DFT results

compound & symmetry & functional & bulk modulus [GPa] \\
\hline
FeCo2S4 & C2/m & SevenNet-l3i5 (machine-learned potential) & 69 \\